Rh₃Pt₁₂Cu [P4/mmm] | PET-OMat-S (machine-learned potential) | C44: 85.82 GPa | Poisson's ratio (Voigt–Reuss–Hill average): 0.365
Y₄SiAsS₂ [P2/m], In_{Si} center, 1 out of 4 | r²SCAN+rVV10 | DOS within ~0.4 eV of EF: 0.249 states/eV per atom
YScN₂ [I4₁/amd], (001) surface plane, film thickness 9.3 Å | HISS | electron affinity: 2.29 eV
MgIn₂As₂, (101̄0) thin film, ≈10-Å-thick layer with the outermost In substituted by Tl, indices in the ordered crystal's lattice basis | WC | work function Φ: 4.40 eV
In₂PBi [I4̄2d], (110) surface plane, film thickness 8.9 Å | HISS+SOC | electron affinity: 3.74 eV
Tl₃Cd₂I₇ [Pbam], (010) surface plane, film thickness 14.7 Å | PBEsol | ⟨dNN⟩: 2.984 Å | slab thickness between the outermost nuclei: 13.11 Å | shortest interatomic distance: 2.739 Å
ordered Ir₃Sn₀.₇₅Ge₀.₂₅ [P4̄2m] | r²SCAN-L | computed bandgap energy: 0.00 eV
ZnAl₂GeN₄ [I4̄2m], B_{Ge} center, 1 out of 5 | r2SCAN | total magnetization of the cell: 1 μB | maximum local spin moment: 0.117 μB
NbRh3 [Pm-3m], Cu substituting for Rh, 16.7% Cu | PBEsol | DOS within ~0.4 eV of EF: 0.553 states/eV per atom
GaSe₂, I_{Se} center (2-fold site) in a sheet, 1 out of 48 | HSEsol | total magnetization of the cell: 1 μB | maximum local spin moment: 0.227 μB
Sn₃GeSSe₇ [P3m1], S_{Sn}[0] center (site 3 of 3), 48-atom supercell, referenced to the pure elements | HSE06+D3(BJ) (remark: doubtful: it includes the strain energy of another functional's geometry) | formation energy: 2.94 eV
K₂SiAs₂ [Ibam], Sn_{Si} center, 1 out of 10 | HSE06 | computed largest energy gap near the Fermi level: 1.730 eV | computed energy gap between occupied and unoccupied states: 1.730 eV